Computed values

Q: What does GFN1-xTB (tight binding) give for SnSi$_{5}$ in No. 44 (remark: without LO-TO splitting)?
A: The maximum zone-center phonon frequency (no LO-TO splitting) is 478 cm⁻¹.

Q: What does DFT-r2SCAN give for Ti$_{2}$N$_{2}$O in No. 36 (remark: without LO-TO splitting)?
A: The maximum zone-center phonon frequency (no LO-TO splitting) is 880 cm⁻¹.

Q: What does DFT-r2SCAN give for GaAlN$_{2}$ in No. 129 (under an applied pressure of 4 GPa) (remark: without LO-TO splitting)?
A: The maximum zone-center phonon frequency (no LO-TO splitting) is 765 cm⁻¹.

Q: What does N12 give for CdCN$_{2}$ in No. 166 (+1.5% [0001]/[11$\bar{2}$0] shear strain) (remark: without LO-TO splitting)?
A: The maximum zone-center phonon frequency (no LO-TO splitting) is 2135 cm⁻¹.

Q: What does PET-OMat-S (machine-learned potential) give for Ta3Nb4 in I4/mmm (+0.75% biaxial strain in the (110) plane) (remark: without LO-TO splitting)?
A: The maximum zone-center phonon frequency (no LO-TO splitting) is 192 cm⁻¹.

Q: What does DFT-PBEsol give for RbCsCd$_{2}$As$_{2}$ in No. 164 (remark: without LO-TO splitting)?
A: The maximum zone-center phonon frequency (no LO-TO splitting) is 189 cm⁻¹.

Q: What does rVV10+SOC give for MgPdCuGa in No. 216 (remark: without LO-TO splitting)?
A: The maximum zone-center phonon frequency (no LO-TO splitting) is 264 cm⁻¹.

Q: What does DFT-HSE06 give for anti-CdI2-type Ti$_{2}$O (+2% [1$\bar{1}$00] uniaxial strain) (remark: without LO-TO splitting)?
A: The maximum zone-center phonon frequency (no LO-TO splitting) is 501 cm⁻¹.

Q: What does DFT-PBEsol give for SrMgO$_{2}$ in No. 152 (remark: without LO-TO splitting)?
A: The maximum zone-center phonon frequency (no LO-TO splitting) is 640 cm⁻¹.

Q: What does HSE06+D3(BJ) give for HfPt$_{2}$S$_{2}$Se$_{4}$ in No. 12 (remark: without LO-TO splitting)?
A: The maximum zone-center phonon frequency (no LO-TO splitting) is 334 cm⁻¹.

Q: What does DFT-r2SCAN give for InGaPSb in Pmm2 (+3% uniaxial strain along [100]) (remark: without LO-TO splitting)?
A: The maximum zone-center phonon frequency (no LO-TO splitting) is 310 cm⁻¹.

Q: What does rev-vdW-DF2 give for Sr2CdBr6 in P-31m (at 1.5 GPa) (remark: without LO-TO splitting)?
A: The maximum zone-center phonon frequency (no LO-TO splitting) is 165 cm⁻¹.